rev-vdW-DF2 gives Rh(100) with adsorbed CH$_2$CH(CH$_2$)O a nearest-neighbour C_ads–Rh_surf distance of 2.08 Å, a nearest-neighbour O_ads–Rh_surf distance of 2.08 Å, a largest C-H bond length inside the adsorbate of 1.11 Å, a d(C–C) in the adsorbate of 1.52 Å and a C–O bond distance in the adsorbate of 1.46 Å.